Calculated properties

When Se on O's site in alpha-NbO2 [I41/a] (on the 16f site with 3 Nb neighbours at a mean 2.04 Å) is calculated with DFT-r2SCAN, the distance from the Se atom to its nearest neighbour, Nb (charge 0) is 2.41 Å and the displacement of the Se atom from the lattice site (charge 0) is 0.11 Å.